Simulation summary

PBE gives TbFeNi2Sn2 in Amm2, No. 38 an a of 4.196 Å, a b of 16.37 Å and a lattice constant c of 9.337 Å. PET-MAD-S 1.6 (machine-learned potential) gives TaC in F-43m a Voigt–Reuss–Hill shear modulus of 79.65 GPa, an isotropic Young's modulus in the Voigt–Reuss–Hill (VRH) scheme of 213.8 GPa, a C11 of 318.8 GPa, a C12 of 178.2 GPa and a C44 of 86.55 GPa. When TaC (B1, Fm-3m) is measured, the shear modulus is 220 GPa (300 K). When TaC (Fm-3m) is measured, the Young's modulus is 560 GPa. PBEsol gives a 2D sheet of ordered Bi2S1.5Te1.5 (biaxial strain ε∥ = +0.8%) an E_vac − E_CBM of 5.16 eV. GFN1-xTB (tight binding) predicts that ordered Sn0.125Si0.875C in Pm, No. 6 (biaxial ε∥ = -0.75%, (001) plane) has a hole eff. mass (directional harmonic avg.) of 1.153 m_e, an energy relative to the unstrained structure of 1.928 meV/atom and an average in-plane stress (tensile positive) of -3.635 GPa.